1. the Ti adatom on Si-terminated C49 TiSi2(021), ideal cut: r2SCAN + transition-state theory with r2SCAN vibrations (remark: this method missed its lab check on pure metals' adatoms; a lower path may exist; uses lower magnetic states in which it wasn't relaxed; another, rearranged cut of this plane is lower; this ideal face wouldn't be stable in equilibrium) log10 of the defect diffusion coefficient in cm²/s at 300 °C perpendicular to [100] -16.2, log10 of the surface diffusion coefficient for mass transport times layer thickness, δD_s in cm³/s, at 100 °C across [100] for the stoichiometric crystal -51.4, log10 of the surface diffusion coefficient for mass transport times layer thickness, δD_s in cm³/s, at 300 °C across [100] for the stoichiometric crystal -36.6, log10 of the surface diffusion coefficient for mass transport times layer thickness, δD_s in cm³/s, at 400 °C across [100] for the stoichiometric crystal -32.5